First-principles data

[LAK] trigonal SnZn3O4 [P3m1] (remark: doubtful: it includes the strain energy of another functional's geometry): formation enthalpy = -1.54 eV per atom
[CHGNet 0.3.0 (machine-learned potential)] Cu [Fm-3m], +0.8% uniaxial strain along [111]: E_strain = 0.360 meV atom⁻¹, longitudinal stress in uniaxial tension (+) or compression (−) = 1.204 GPa